Relaxed structures from a DFT study of these cases:
- the reaction Al* + NH3(g) → Al(NH3)* at a top Al atom (originally bonded to 3 F and 3 O) on fluorinated α-Al2O3(0001), with 10.2 F per nm²
- the reaction Al(NH3)* + 3 F* → Al vacancy + AlF3(NH3)(g) at a top Al atom (originally bonded to 3 F and 3 O) on fluorinated α-Al2O3(0001), with 10.2 F per nm²
- the reaction Al* + 3 F* → Al vacancy + AlF3(g) at a top Al atom (originally bonded to 3 F and 3 O) on fluorinated α-Al2O3(0001), with 10.2 F per nm²
- the reaction Al* + 3 F* + NH3(g) → Al vacancy + AlF3(NH3)(g) at a top Al atom (originally bonded to 3 F and 3 O) on fluorinated α-Al2O3(0001), with 10.2 F per nm²
- a top Al atom (originally bonded to 3 F and 3 O) carrying 1 NH3 on fluorinated α-Al2O3(0001), with 10.2 F per nm²

They can include metastable forms and reference structures, such as a clean host or a free molecule. Learned potentials proposed many of the starting structures, and made any amorphous part.

A slab (Al56F28H3NO70), relaxed in r2SCAN+rVV10 with the first 42 atoms held:
158
Lattice="12.5758 0 0 -6.2879 10.891 0 0 0 30" pbc="T T F"
F 8.126 1.446 6.001
F 3.639 3.002 6.001
F -0.848 4.56 6
F 7.23 6.113 6.001
F 2.74 7.672 6
F -1.755 9.225 6
F 6.331 10.783 6
Al 0.031 0.167 7.603
Al 8.114 1.724 7.604
Al 3.624 3.28 7.603
Al -0.867 4.836 7.604
Al 7.217 6.391 7.604
Al 2.726 7.947 7.604
Al -1.766 9.503 7.603
F 8.436 0.029 8.319
F 3.944 1.584 8.319
F -0.547 3.14 8.318
F 7.538 4.697 8.318
F 3.046 6.253 8.318
F -1.445 7.808 8.318
F 6.639 9.364 8.318
O 11.106 0.622 8.385
O 1.325 1.072 8.357
O 6.614 2.178 8.385
O 9.409 2.628 8.357
O 2.123 3.734 8.385
O 4.918 4.184 8.357
O -2.368 5.29 8.385
O 0.427 5.74 8.357
O 5.716 6.846 8.385
O -4.065 7.295 8.357
O 1.225 8.402 8.385
O 4.02 8.852 8.357
O -3.267 9.957 8.384
O -0.472 10.407 8.357
Al 5.508 1.033 9.221
Al 1.017 2.589 9.221
Al 9.102 4.145 9.221
Al 4.61 5.701 9.221
Al 0.118 7.257 9.221
Al -4.372 8.813 9.221
Al 3.712 10.369 9.221
Al 2.672 0.476 9.541
Al 10.751 2.032 9.536
Al 6.249 3.584 9.545
Al -2.726 6.693 9.538
Al 5.358 8.246 9.538
Al 0.868 9.805 9.539
Al 1.764 5.133 9.552
O 4.301 0.104 10.471
O 6.816 0.519 10.488
O 9.617 0.904 10.471
O -0.203 1.669 10.467
O 2.324 2.082 10.492
O 5.125 2.452 10.475
O 7.876 3.23 10.452
O 10.414 3.643 10.484
O 0.623 4.009 10.484
O 3.383 4.779 10.466
O 5.912 5.199 10.471
O 8.714 5.573 10.47
O -1.108 6.336 10.47
O 1.419 6.751 10.489
O 4.218 7.126 10.467
O 6.987 7.893 10.46
O -3.062 8.305 10.481
O -0.265 8.683 10.475
O 2.497 9.44 10.465
O 5.019 9.864 10.488
O -4.749 10.241 10.468
Al 0.031 0.015 11.281
Al 8.083 1.576 11.283
Al 3.611 3.124 11.329
Al -0.893 4.687 11.315
Al 7.183 6.232 11.295
Al 2.711 7.776 11.299
Al -1.778 9.343 11.285
Al 5.388 1.043 11.845
Al 0.902 2.605 11.839
Al 8.936 4.187 11.81
Al 4.463 5.691 11.827
Al -0.006 7.237 11.823
Al -4.485 8.796 11.809
Al 3.591 10.354 11.793
O 8.385 0.142 12.634
O 11.198 0.506 12.62
O 3.874 1.67 12.647
O 9.169 2.535 12.586
O 4.696 4.058 12.623
O 7.425 4.811 12.634
O 0.199 5.592 12.637
O 5.766 6.742 12.612
O 8.306 7.153 12.629
O 1.283 8.297 12.632
O 3.801 8.712 12.65
O 6.582 9.474 12.625
O -3.186 9.843 12.61
O 1.081 0.958 12.667
O 6.696 2.044 12.651
O -0.632 3.208 12.698
O 2.19 3.602 12.661
O -2.31 5.13 12.675
O 2.955 6.358 12.667
O -1.51 7.906 12.659
O -0.67 10.277 12.703
Al 10.709 2.093 13.396
Al 2.713 0.545 13.528
Al 5.452 8.326 13.546
Al 0.97 9.898 13.522
Al 6.278 3.672 13.644
Al -2.667 6.767 13.614
Al 1.807 5.193 13.661
Al 8.045 1.627 13.899
Al -0.953 4.644 13.944
Al 7.099 6.236 13.88
Al 2.599 7.771 13.894
Al -1.872 9.306 13.874
Al 6.222 10.85 13.888
Al 3.536 3.104 13.951
F 7.019 0.401 14.707
O 9.673 1.116 14.684
F 5.102 2.735 14.718
O 7.692 3.145 14.745
F 8.672 5.681 14.703
O 6.798 7.773 14.724
O -3.003 8.224 14.733
O 5.086 9.71 14.696
F -2.231 10.792 14.715
O 2.503 1.914 14.765
F 0.58 4.266 14.77
O 3.192 4.65 14.78
O 5.993 5.149 14.757
O -1.321 6.183 14.775
O 1.478 6.687 14.754
F 4.154 7.247 14.815
F -0.331 8.825 14.835
O 2.282 9.315 14.783
O 10.532 3.453 14.899
O -4.811 10.502 14.875
O -0.373 1.396 15.108
Al 3.594 10.323 15.288
Al 4.481 5.551 15.516
Al -0.034 7.104 15.508
Al -4.523 8.767 15.458
Al 8.904 3.987 15.689
Al 1.311 1.217 15.762
Al 10.717 1.933 16.088
F 10.367 0.195 16.813
F 9.17 2.507 16.774
F 9.109 4.97 17.013
F 4.442 5.821 17.132
F -0.051 7.285 17.136
F -4.535 8.931 17.097
F 1.339 1.417 17.403
N -1.026 2.728 17.685
H -1.137 3.742 17.671
H -0.043 2.501 17.852
H 11.028 2.416 18.502

A slab (Al56F28H3NO70), relaxed in r2SCAN+rVV10 with the first 42 atoms held:
158
Lattice="12.5758 0 0 -6.2879 10.891 0 0 0 30" pbc="T T F"
F 8.126 1.446 6.001
F 3.639 3.002 6.001
F -0.848 4.56 6
F 7.23 6.113 6.001
F 2.74 7.672 6
F -1.755 9.225 6
F 6.331 10.783 6
Al 0.031 0.167 7.603
Al 8.114 1.724 7.604
Al 3.624 3.28 7.603
Al -0.867 4.836 7.604
Al 7.217 6.391 7.604
Al 2.726 7.947 7.604
Al -1.766 9.503 7.603
F 8.436 0.029 8.319
F 3.944 1.584 8.319
F -0.547 3.14 8.318
F 7.538 4.697 8.318
F 3.046 6.253 8.318
F -1.445 7.808 8.318
F 6.639 9.364 8.318
O 11.106 0.622 8.385
O 1.325 1.072 8.357
O 6.614 2.178 8.385
O 9.409 2.628 8.357
O 2.123 3.734 8.385
O 4.918 4.184 8.357
O -2.368 5.29 8.385
O 0.427 5.74 8.357
O 5.716 6.846 8.385
O -4.065 7.295 8.357
O 1.225 8.402 8.385
O 4.02 8.852 8.357
O -3.267 9.957 8.384
O -0.472 10.407 8.357
Al 5.508 1.033 9.221
Al 1.017 2.589 9.221
Al 9.102 4.145 9.221
Al 4.61 5.701 9.221
Al 0.118 7.257 9.221
Al -4.372 8.813 9.221
Al 3.712 10.369 9.221
Al 2.664 0.469 9.545
Al 10.754 2.029 9.538
Al 6.253 3.583 9.541
Al -2.723 6.697 9.533
Al 5.358 8.25 9.542
Al 0.867 9.806 9.541
Al 1.758 5.134 9.55
O 4.299 0.114 10.479
O 6.814 0.524 10.488
O 9.618 0.906 10.47
O -0.204 1.665 10.471
O 2.328 2.075 10.49
O 5.12 2.453 10.481
O 7.876 3.222 10.457
O 10.411 3.646 10.488
O 0.616 4.006 10.475
O 3.39 4.77 10.477
O 5.909 5.191 10.485
O 8.718 5.571 10.459
O -1.107 6.339 10.459
O 1.426 6.752 10.48
O 4.218 7.12 10.468
O 6.985 7.893 10.451
O -3.062 8.305 10.476
O -0.267 8.685 10.473
O 2.496 9.444 10.465
O 5.015 9.866 10.487
O -4.753 10.242 10.469
Al 0.027 0.005 11.321
Al 8.094 1.565 11.278
Al 3.602 3.11 11.292
Al -0.888 4.698 11.32
Al 7.198 6.249 11.284
Al 2.71 7.782 11.295
Al -1.787 9.341 11.294
Al 0.858 2.588 11.831
Al 8.978 4.176 11.791
Al 4.464 5.693 11.83
Al -0.013 7.248 11.815
Al -4.483 8.813 11.822
Al 3.602 10.357 11.804
Al 5.362 1.028 11.856
O 8.371 0.143 12.63
O 11.196 0.502 12.633
O 9.168 2.531 12.608
O 2.149 3.619 12.614
O 7.462 4.829 12.593
O 0.193 5.611 12.611
O 5.764 6.728 12.616
O 8.298 7.158 12.621
O 1.29 8.292 12.621
O 6.571 9.475 12.603
O -3.167 9.846 12.602
O 1.082 0.978 12.678
O 3.878 1.675 12.735
O 6.662 2.051 12.662
O -0.662 3.22 12.694
O 4.696 4.005 12.665
O -2.312 5.142 12.67
O 2.957 6.347 12.665
O -1.51 7.905 12.651
O 3.802 8.705 12.65
O -0.666 10.275 12.696
Al 10.736 2.071 13.458
Al 6.37 3.723 13.478
Al 5.469 8.35 13.544
Al 0.959 9.882 13.524
Al 1.766 5.23 13.635
Al -2.673 6.777 13.617
Al 2.663 0.484 13.655
Al 8.044 1.603 13.895
Al 3.35 3.105 13.859
Al 7.093 6.247 13.891
Al 2.606 7.774 13.892
Al -1.877 9.297 13.879
Al -1 4.639 13.957
Al 6.27 10.88 13.969
F 6.995 0.395 14.699
O 9.642 1.109 14.703
O 7.594 3.109 14.73
F 0.573 4.279 14.679
O 5.963 5.066 14.701
F 8.657 5.662 14.675
O 1.484 6.686 14.749
O 6.776 7.758 14.728
O -3.006 8.213 14.721
O 5.087 9.722 14.698
F -2.189 10.78 14.739
O 2.52 1.905 14.824
O 3.201 4.611 14.754
O -1.321 6.187 14.775
F 4.144 7.225 14.82
F -0.316 8.817 14.81
O 2.277 9.313 14.772
O -4.773 10.427 14.769
O 10.468 3.48 14.941
O -0.424 1.492 15.05
Al 3.589 10.31 15.293
Al 4.475 5.537 15.495
Al -0.03 7.095 15.518
Al -4.532 8.785 15.467
Al 8.806 3.965 15.707
Al 1.217 1.743 15.984
Al 10.67 1.917 16.133
F 10.303 0.159 16.82
F 9.109 2.509 16.78
F 1.201 3.204 16.829
F 8.695 4.961 17.018
F 4.474 5.76 17.113
F -0.033 7.332 17.135
F -4.511 8.702 17.105
F 1.011 0.656 17.235
H -0.319 3.108 17.733
N -1.078 2.423 17.826
H -0.621 1.609 18.243
H 10.799 2.774 18.474
